First-principles data

HSE06@PBE gives a neutral vacancy on the Se sublattice (site 2 of 3) in Mo₃WS₅Se₃ (space group Cm) (supercell of 24 atoms) a calculated largest spacing between adjacent energy levels near the Fermi level of 0.777 eV and a calculated electronic gap between occupied and empty levels of 0.777 eV.

LAK gives Sn₃S₅Se (space group P3m1) a calculated largest spacing between adjacent energy levels near the Fermi level of 1.393 eV and a calculated electronic gap between occupied and empty levels of 1.393 eV.

hybrid DFT (HSE06) predicts that Se-site Sb in a sheet of GePtS₂Se₂ (1-in-12 replacement) has a calculated largest spacing between adjacent energy levels near the Fermi level of 0.955 eV, a calculated electronic gap between occupied and empty levels of 0.470 eV and a maximum local spin moment of 0.140 μB.

revPBE+D3(BJ) predicts that a neutral vacancy on the Zn sublattice in zinc monoselenide (space group I4̄m2) (32-atom simulation cell, -1% equibiaxial strain parallel to (001)) (remark: doubtful: the moment doesn't fit the electron count, so bands are partly filled on this k-mesh) has a calculated largest spacing between adjacent energy levels near the Fermi level of 1.302 eV and a calculated electronic gap between occupied and empty levels of 0.000 eV. In experiments on undoped ZnSe (zincblende, F-43m), the band gap is 2.82 eV (0 K).

HSE06@PBE gives barium hydride chloride (space group P4/nmm) a calculated largest spacing between adjacent energy levels near the Fermi level of 4.310 eV and a calculated electronic gap between occupied and empty levels of 4.310 eV.

SCC-DFTB (tight binding) predicts that substitutional As in c-elemental silicon (1-in-54 replacement) has a calculated largest spacing between adjacent energy levels near the Fermi level of 1.037 eV and a calculated electronic gap between occupied and empty levels of 0.000 eV. Experimentally, undoped Si (diamond, Fd-3m) has a band gap of 1.17 eV.

PBE+D3 predicts that Ga16As15S (space group I-43m) has a calculated largest spacing between adjacent energy levels near the Fermi level of 0.395 eV and a calculated electronic gap between occupied and empty levels of 0.000 eV.

DFT-PBEsol predicts that a neutral vacancy on the vanadium sublattice in VLi₂O₂ (space group C2/m) (supercell of 30 atoms) has a calculated largest spacing between adjacent energy levels near the Fermi level of 0.306 eV and a calculated electronic gap between occupied and empty levels of 0.000 eV.

r2SCANh predicts that AlSc₂N₃ (space group P3̄m1) has a calculated largest spacing between adjacent energy levels near the Fermi level of 1.366 eV and a calculated electronic gap between occupied and empty levels of 1.366 eV.

HSE06@PBE gives a neutral O vacancy (site 1 of 4) in Y2TaNbO8 (space group C2) (24-atom cell) a calculated largest spacing between adjacent energy levels near the Fermi level of 3.342 eV and a calculated electronic gap between occupied and empty levels of 1.976 eV.

PW91 predicts that HfZrTi2O8 (space group I-4m2) has a calculated largest spacing between adjacent energy levels near the Fermi level of 3.482 eV and a calculated electronic gap between occupied and empty levels of 3.482 eV.

DFT (r2SCAN) predicts that SnSi₂Ge₃ (space group I4̄m2) has a calculated largest spacing between adjacent energy levels near the Fermi level of 0.420 eV and a calculated electronic gap between occupied and empty levels of 0.420 eV.

HSE03 predicts that a neutral Al antisite on the In site (site 1 of 3) in Al₂In₃P₃As₂ (space group Cm) (supercell of 30 atoms) has a calculated largest spacing between adjacent energy levels near the Fermi level of 1.383 eV and a calculated electronic gap between occupied and empty levels of 1.383 eV.

r2SCAN+D3(BJ) gives O substituting for N in Li4NH (space group C2/c) (1 in 4) a calculated largest spacing between adjacent energy levels near the Fermi level of 2.075 eV and a calculated electronic gap between occupied and empty levels of 0.000 eV.

hybrid DFT (HSE06) predicts that Si substituting for Ga in zinc-blende GaP (space group F-43m) (12.5% Si) has a calculated largest spacing between adjacent energy levels near the Fermi level of 1.850 eV and a calculated electronic gap between occupied and empty levels of 0.000 eV. As measured, undoped GaP (sphalerite, F-43m) has a band gap of 2.35 eV (298 K).

DFT (r2SCAN) predicts that Ge₂Si₅ (space group Imma) has a calculated largest spacing between adjacent energy levels near the Fermi level of 0.516 eV and a calculated electronic gap between occupied and empty levels of 0.516 eV.